With PET-MAD-S 1.6 (machine-learned potential), we obtain for the zirconium rhodium boride Zr₂Rh₆B [Fm-3m] a lowest zone-center optical phonon frequency (negative if imaginary) of 88.28 cm⁻¹.
With DFT-HSE06, we obtain for FNdSe [Cmme] (fixed NdTeF cell) a magnetization M of 0.00 μB/atom.
With PET-OMAD-S (machine-learned potential), we obtain for ZrCu2In [Fm-3m] (at 2 GPa) (remark: without LO-TO splitting) a top zone-centre optical mode of 197 cm⁻¹.
With DFT-r2SCAN, we obtain for the Zr-Ta-Ru compound ZrTa₂Ru [P4mm] a density of electronic states g(E) within roughly 0.2 eV on either side of the Fermi level of 0.667 states/eV per atom, a mean Fermi velocity ⟨v_F⟩ of 5.351 10⁵ m/s, a direction-averaged Drude plasma frequency of 5.597 eV, an ab-plane unscreened plasma frequency of 6.208 eV, a Drude plasma energy ħω_p along the c axis of 4.111 eV and a ⟨ρλ⟩ (orientational average) of 9.255 10⁻¹⁶ Ω m².
Calculations on Zr3S3SeTe2 [Cm] with r2SCAN+D3(BJ) (remark: without LO-TO splitting) yield a top zone-centre optical mode of 335 cm⁻¹.
With MACE-MPA-0 (machine-learned potential), we obtain for the Ba-Pd-Sn compound BaPd₂Sn [R-3m] a formation energy per atom of -0.69 eV per atom.
With SCAN+rVV10, we obtain for As₂B₄PSb [Pmm2] a formation energy per atom of -0.01 eV per atom.
Calculations on the calcium mercury iodide CaHgI₂ [R-3m] (under biaxial strain of +4.5% in the (11-20) plane, other dimensions fixed) with DFT-r2SCAN yield an E_strained − E_unstrained of 8.646 meV/atom and a direction-averaged in-plane stress σ_ip (positive for tension) of 0.628 GPa.
When CW2 (P-3m1) is measured, the formation enthalpy is -26.4 kJ/mol (298 K). With DFT-HSE06, we obtain for α-CW₂ [P-3m1] a formation energy per atom of 0.05 eV per atom.
With PET-OMat-S (machine-learned potential), we obtain for AlAs₂B₃P₂ [Cmm2] a volume per atom of 15.1 Å³/atom.
With DFT-PBEsol, we obtain for ordered In₀.₅Al₀.₅P [P-4m2] (external pressure of 2 GPa) (remark: without LO-TO splitting) a top zone-centre optical mode of 433 cm⁻¹.
With MACE-MPA-0 (machine-learned potential), we obtain for CdHgSe₂TeZn [Cm] a formation energy per atom of -0.46 eV per atom.